formula  case  functional  remark  molybdenum 3d5/2 electron binding energy below the Fermi level after calibration against a single experimental peak [eV]  Mo 3d5/2 relative binding energy (substrate line set to zero) [eV]  initial-state contribution to the Mo 3d5/2 core-level shift relative to the substrate peak [eV]  Mo 3d5/2 XPS shift due to final-state effects, measured from the substrate's own peak [eV]
O-covered Mo(110) (0.50 ML, threefold sites, 2×1)  surface Mo atom (bonded to O and 10 Mo, and to As of the adsorbate; 1.1 Å below the adsorbate-free surface's top heavy atom) beside intact adsorbed AsH3, surface concentration Γ = 0.89 nm⁻²  r2SCAN ΔSCF on r2SCAN+rVV10 geometries  its lab check passed, but had no case like this; at best metastable, as a reacted form is lower  227.97  0.07  0.21  -0.14